First-principles data

VRuGa (I4mm); DFT (r2SCAN); mean density of states in a window of roughly ±0.4 eV centred on EF: 0.597 states/eV per atom
Ga5N2Sb3 (Cm); DFT (PBEsol); mean density of states in a window of roughly ±0.4 eV centred on EF: 0.183 states/eV per atom
Sn4Mg2Sr (P-1), neutral magnesium vacancy, 28-site supercell; hybrid DFT (HSE06); mean density of states in a window of roughly ±0.4 eV centred on EF: 0.310 states/eV per atom
Ga6Ti10N (P-31m), aluminum incorporated on the gallium sublattice, x_Al = 16.7%; r2SCAN+SOC; mean density of states in a window of roughly ±0.4 eV centred on EF: 0.859 states/eV per atom
CuAg2 (P3m1), indium incorporated on the silver sublattice (site 6 of 6), substituted fraction x = 1/24; hybrid DFT (HSE06); mean density of states in a window of roughly ±0.4 eV centred on EF: 0.251 states/eV per atom
NiCo3Fe4B4 (Amm2), molybdenum incorporated on the iron sublattice (site 2 of 3), substituted fraction x = 1/12; DFT (r2SCAN); mean density of states in a window of roughly ±0.4 eV centred on EF: 0.572 states/eV per atom; spin polarization near the Fermi level: -45.76 %; total spin moment per cell: 39.17 Bohr magnetons; maximum local spin moment: 2.612 Bohr magnetons
CoRh2Cr (I4/mmm); r2SCAN+rVV10; mean density of states in a window of roughly ±0.4 eV centred on EF: 1.144 states/eV per atom; spin polarization near the Fermi level: -1.70 %; maximum local spin moment: 2.646 Bohr magnetons
Sn3SiGe4 (Amm2), neutral silicon on the germanium site (site 2 of 3), 32-site supercell; hybrid DFT (HSE06); mean density of states in a window of roughly ±0.4 eV centred on EF: 0.043 states/eV per atom